Calculated properties

Crystal & Symmetry & System & Method & Remark & Result \\
\hline
α-quartz SiO2 & P3221 & C on Si's site next to a vacancy of O, net spin 0 μB at charge 0 and 1 μB at charge -1, in a metastable form at charge 0 & r²SCAN + one-dimensional multiphonon theory with HSE06 coupling & it has rearranged away from the named sites; such values missed their lab check badly, and real capture can be far faster & direct multiphonon capture cross-section at 300 K (electron capture at charge 0) 5.1e-18 cm² \\
initially bare rutile-phase GeO2(110) with O replaced by F (2 F per O) at an areal density of 2.8 O nm⁻² & - & removal of one surface atom as GeF4(g), 1.07 nm² cell & HSE06//r²SCAN+rVV10 & not checked against measurements; an upper bound; sensitive to the slab's thickness & removal energy (at the easiest site found, with any ligands taken from the surface) 3.23 eV \\
surface reaction TiF4_ad → TiF3_ad + F_ad on Al-terminated Al3Ti(110) in the presence of 17.9 coadsorbed Ti per nm² & - & 1.4 nm² cell & optB88-vdW//rev-vdW-DF2 & the same calculation in rev-vdW-DF2 missed its lab check on clean surfaces' barriers; the surface itself rearranges; the program warned about an electronic state & energy of the transition state relative to the gas-phase reactant -5.27 eV; energy of the transition state less that on the clean surface, both relative to the gas -3.82 eV \\
RhAl & #221 & vacancy-mediated Y diffusion, on Al's site, paired with a vacancy of Al & RPBE on r²SCAN geometries & the same calculation in r2SCAN missed its lab check; an upper bound & activation energy of diffusion at a fixed vacancy concentration 1.70 eV \\
wurtzite BeO & #186 & vacancy–vacancy defect pair (V(Be)–V(Be)), in its lowest form at each charge & HSEsol & the spin is unsure; not checked against measurements & lowest principal value of the elastic dipole (positive if it expands the crystal) (charge -1, Fermi level at the valence band top) 1.4 eV; middle principal value of the elastic dipole (positive if it expands the crystal) (charge -1, Fermi level at the valence band top) 8.7 eV; highest principal value of the elastic dipole (positive if it expands the crystal) (charge -1, Fermi level at the valence band top) 9.6 eV \\
the gas-phase ligand exchange GaF3 + SiCl(CH3)3 → GaClF2 + SiF(CH3)3 & - & - & ωB97M-V//ωB97X-D3(BJ) & not checked against measurements & reaction enthalpy at 298 K -74.2 kJ/mol; Gibbs energy of reaction at 100 °C and 1 bar -77.9 kJ/mol; Gibbs energy of reaction at 200 °C and 1 bar -78.9 kJ/mol; Gibbs energy of reaction at 300 °C and 1 bar -79.7 kJ/mol; Gibbs energy of reaction at 400 °C and 1 bar -80.6 kJ/mol \\
one bromine atom introduced into the amorphous W2N structure & - & in one cell, at the most stable site, with nearby atoms W 2.55, W 2.68, W 2.73, N 2.89, W 2.93, W 2.95, W 3.21 Å away & r2SCAN & a most stable site has a host atom moved to another place, and a lower one may have been missed; a learned potential made the glass & vibrational frequency of Br in the fixed host (lowest of three modes) 119 cm⁻¹; vibrational frequency of Br in the fixed host (middle of three modes) 156 cm⁻¹; vibrational frequency of Br in the fixed host (highest of three modes) 202 cm⁻¹ \\
bare InP(110) & - & N atom (bonded to 3 H, and to In of the surface) of intact adsorbed NH3, coverage 0.68 per nm² & r²SCAN ΔSCF on r²SCAN+rVV10 geometries & not checked against measurements & core-level N 1s binding-energy shift (relative to N bonded to 3 H in gaseous NH3) -0.38 eV; initial-state part of the N 1s shift (relative to N bonded to 3 H in gaseous NH3) 2.47 eV; final-state (screening) part of the N 1s shift (relative to N bonded to 3 H in gaseous NH3) -2.85 eV \\